Within r2SCAN+rVV10 with HSE06 band edges, a vertical In2Se3-tet/GaS heterostructure of monolayers is found to have a ΔE_c (In2Se3-tet relative to GaS) of -0.460 eV.

Within r2SCAN+rVV10 with HSE06 band edges, ZrS2 on phosphorene (remark: unreliable, as it has next to no gap) is found to have a ΔE_c (ZrS2 relative to phosphorene) of -1.07 eV.